cyclo[C(CH2CH3)(SiI)CHCHCHCH]* decomposition to adsorbed ethylcyclopentadienyl and SiI* over Ni/Si-terminated NiSi(111) by optB88-vdW//rev-vdW-DF2 (remark: the same calculation in rev-vdW-DF2 missed its lab check) → activation barrier from the adsorbed reactant 0.62 eV
*AlI4 → *AlI3 + *I on the Al/Sc-terminated Al3Sc(111) facet by harmonic transition-state theory on RPBE//rev-vdW-DF2 (remark: further bonds break past the saddle) → log10 of the forward rate constant in s⁻¹ (200 °C) 9.4, log10 of the forward rate constant in s⁻¹ (300 °C) 9.9, log10 of the forward rate constant in s⁻¹ (400 °C) 10.3, log10 of the backward rate constant in s⁻¹ (300 °C, per site at unit coverages) 2.2
Al(CH2CHCH2)I adsorbed on Al/Rh-terminated RhAl(110) by r²SCAN+rVV10//rev-vdW-DF2 (remark: the same calculation in rev-vdW-DF2 missed its lab check) → formation energy (against Al(s), CH4(g), HI(g) and H2(g)) -0.11 eV
tetragonal rutile SnO2, gallium dopant on a tin site complexed with the oxygen vacancy, lowest-energy configuration for each charge state by DFT (r2SCAN) (remark: not checked against measurements) → relaxation volume (charge +1, Fermi level at the valence band top) -3.9 Å³, relaxation volume (charge +1, Fermi level at the conduction band bottom) 4.7 Å³, slope of the formation energy with tensile biaxial strain in the (001) plane (charge +1, Fermi level at the valence band top) 81 meV/%, slope of the formation energy with tensile strain under uniaxial stress along [100] (charge +1, Fermi level at the valence band top) 16 meV/%